Computed values

According to r2SCAN, Ni9Pd2Pt (P4/mmm) has a mean atomic volume of 11.8 Å3/atom.
At the r2SCAN+rVV10 level, RbBaCuCl4 (P21/m) shows a mean atomic volume of 27.8 Å3/atom.
According to r2SCAN, Ag4Zn3 (P6/mmm) has a mean atomic volume of 16.1 Å3/atom.
According to r2SCAN+rVV10, Sc13Os3Br16 (Pnnm) has a mean atomic volume of 27.7 Å3/atom.
At the r2SCAN level, dihafnium sulfide (Hf2S) (P-3m1) shows a mean atomic volume of 19.3 Å3/atom.
At the r2SCAN level, Ca2NiRhSn4 (Amm2) shows a mean atomic volume of 21.9 Å3/atom.
At the r2SCAN+rVV10 level, Na2AgBr3 (Immm) shows a mean atomic volume of 24.9 Å3/atom.
At the r2SCAN+U level, Na2PbCoO4 (I-4) shows a mean atomic volume of 14.4 Å3/atom.
At the r2SCAN+U level, CuFeAlO4 (C222_1) shows a mean atomic volume of 10.1 Å3/atom.
At the r2SCAN level, K2NaIrO4 (I-4) shows a mean atomic volume of 16.7 Å3/atom.
At the r2SCAN level, CsRbCuF6 (C2) shows a mean atomic volume of 21.8 Å3/atom.
At the r2SCAN level, IrAs3O9 (P-1) shows a mean atomic volume of 15.7 Å3/atom.
At the r2SCAN level, GdBiO2S (P3m1) shows a mean atomic volume of 17.8 Å3/atom.
According to r2SCAN, SrEuGe2N4 (I-4) has a mean atomic volume of 14.2 Å3/atom.
According to r2SCAN, Ca2ZnSi (Amm2) has a mean atomic volume of 25.2 Å3/atom.
According to r2SCAN+rVV10, Cs5PtSb2 (R-3m) has a mean atomic volume of 42.7 Å3/atom.
At the r2SCAN level, V3W3Al2 (R32) shows a mean atomic volume of 14.5 Å3/atom.
At the r2SCAN level, Ag5Au4Sn (P-1) shows a mean atomic volume of 17.9 Å3/atom.
According to r2SCAN, Y5IrPd2 (Pbam) has a mean atomic volume of 25.0 Å3/atom.
According to r2SCAN+rVV10, indium selenide chloride (InSeCl) (P2_1/c) has a mean atomic volume of 26.5 Å3/atom.
At the r2SCAN+rVV10 level, Sr2Rh3Bi4 (Fmmm) shows a mean atomic volume of 25.3 Å3/atom.
At the r2SCAN level, NpRh2Ge2 (I4/mmm) shows a mean atomic volume of 17.9 Å3/atom.
According to r2SCAN+U, Li5VCl8 (Cmmm) has a mean atomic volume of 19.1 Å3/atom.
At the r2SCAN+U level, KCdUCl6 (P-31c) shows a mean atomic volume of 32.1 Å3/atom.